{"formula": "1T-TiTe₂", "case": "Ge on the Ti site (Ge_Ti), 11.1% Ge doping", "xc": "LDA", "density of states N(E) averaged over approximately EF ± 0.4 eV [states/eV per atom]": 0.525}
{"formula": "ordered LaIn₀.₅Ga₂Al₁.₅", "sg": "P4̄m2, no. 115", "xc": "mBEEF", "density of states N(E) averaged over approximately EF ± 0.4 eV [states/eV per atom]": 0.433}
{"formula": "Y2Ir3Zn", "sg": "R-3m", "case": "neutral Ir vacancy, 24-atom cell", "xc": "PBEsol", "density of states N(E) averaged over approximately EF ± 0.4 eV [states/eV per atom]": 0.687}
{"formula": "Sc₅HfCu₄", "sg": "P4/mmm, no. 123", "case": "Ta on the Hf site (Ta_Hf), substitution level 1/4", "xc": "PBEsol", "density of states N(E) averaged over approximately EF ± 0.4 eV [states/eV per atom]": 0.913}
{"formula": "tetragonal Pt₂Si", "case": "Zn on the Pt site (Zn_Pt), 3.12% Zn doping", "xc": "PBEsol", "density of states N(E) averaged over approximately EF ± 0.4 eV [states/eV per atom]": 0.299}
{"formula": "Sr3ZnN", "sg": "Pm-3m", "case": "neutral N vacancy, 35-atom cell", "xc": "HSE06", "density of states N(E) averaged over approximately EF ± 0.4 eV [states/eV per atom]": 0.597}
{"formula": "CoFe", "sg": "P4mm, no. 99", "xc": "PBEsol", "density of states N(E) averaged over approximately EF ± 0.4 eV [states/eV per atom]": 0.835, "spin polarization ratio near the Fermi energy [%]": -55.42, "max. atomic spin moment ms [μB]": 2.768, "expt.": "CoFe (Pm-3m): ordered moment = 2.8 μB (for Fe, ordered alloy, approximate, neutron diffraction and magnetization)"}
{"formula": "CoPt3Se8", "sg": "R-3m", "xc": "LDA", "density of states N(E) averaged over approximately EF ± 0.4 eV [states/eV per atom]": 0.409}